Simulation summary

Q: What does LDA give for the point defect Ga_Zn in cubic Be1 S4 Zn3 (P-43m, no. 215) (1 in 12)?
A: The total magnetic moment per cell is 0.923 μ_B and the maximum spin magnetic moment on a single atom is 0.251 μ_B.

Q: What does LDA give for the point defect Li_Ag in triclinic Ag1 Al2 Cu8 Pt1 (P1, no. 1) (1 in 4) (remark: doubtful: it includes the strain energy of another functional's geometry)?
A: The substitution energy is -0.53 eV.

Q: What does rVV10 give for Hf3Pt2Se10 (C2/m)?
A: The formation energy per atom is -0.88 eV per atom.

Q: What does PET-MAD-S 1.6 (machine-learned potential) give for the (100) surface of Ti5Zn2Al (I4/mmm) (9.9 Å film)?
A: The surface energy per unit area is 2.03 J/m^2.

Q: What does SCAN give for tetragonal Fe3 Pd2 (P4/mmm, no. 123) (remark: doubtful: it includes the strain energy of another functional's geometry)?
A: The formation energy per atom is -0.15 eV per atom.

Q: What does mTASK give for monoclinic Ge1 Pd1 Se3 (C2/m, no. 12)?
A: The calculated band gap Eg is 1.49 eV.

Q: What does MACE-MPA-0 (machine-learned potential) give for the point defect Co_Ni (14-fold site) in hexagonal Ge1 Ni2 (P6_3/mmc, no. 194) (1 in 24)?
A: The substitution energy is 0.26 eV.

Task: estimate the PBEsol result for the point defect Ag_Ca in sodalite-type Ca4Al6O13 (1 in 8).
Answer: substitution energy 7.34 eV